First-principles data

We ran r²SCAN on Mo-substituted ZnO (P63mc, Zn-site dopant fraction 2.78%, dopant concentration 1.2×10²¹ cm⁻³) (neutral dopants in a periodic supercell, lattice constants fixed at the undoped r2SCAN values, 3m site symmetry, without SOC) (remark: not checked against measurements) and found that its mean energy of the third-lowest minority-spin Mo d level in the conduction band (above the valence band edge) is 3.94 eV, its bottom of the third-lowest minority-spin Mo d level in the conduction band (above the valence band edge) is 3.71 eV, its top of the third-lowest minority-spin Mo d level in the conduction band (above the valence band edge) is 4.27 eV, its filling of the third-lowest minority-spin Mo d level in the conduction band is 0.0 % and its share on Mo of the third-lowest minority-spin Mo d level in the conduction band is 55 %.